Simulation summary

Calculations on a surface Mo atom (bonded to 10 Mo, and to Cl of the adsorbate; level with the adsorbate-free surface's top heavy atom; one of 6 alike) beside reacted InCl3 (split into In (on Mo) and 3 × Cl (on Mo)) on bare Mo(110) (coverage 0.89 per nm²) with PBEsol ΔSCF on r2SCAN+rVV10 geometries (remark: its lab check passed, but had no case like this; other products may be lower) yield a Mo 3d5/2 core-level binding energy (CLBE, Fermi-level reference, aligned to one measured peak) of 227.72 eV and an E_B(Mo 3d5/2) − E_B(substrate Mo 3d5/2) of -0.18 eV.